{"formula": "amorphous SiO2 surface with OH at an areal density of 4.1 nm⁻²", "case": "C atom (in C7H11HfN; bonded to H, 2 C and Hf; one of 5 alike) of the adsorbed product of the step O-H* + O-Hf(C5H5)(NMe2)2* → (O)2Hf(C5H5)(NMe2)* + HNMe2 (earlier: HfCp(NMe2)3 binds at O-H and loses NMe2 as HNMe2), adsorption density 0.69 nm⁻²", "xc": "PBEsol ΔSCF on r2SCAN+rVV10 geometries", "remark": "not checked against measurements; one small patch, and a learned potential made the glass; the surface is metastable, as it has a lower form; the product may have lower forms", "C 1s chemical shift ΔE_b against C with H, 2 C and Hf neighbours in HfCp(NMe2)3 vapour [eV]": 0.78}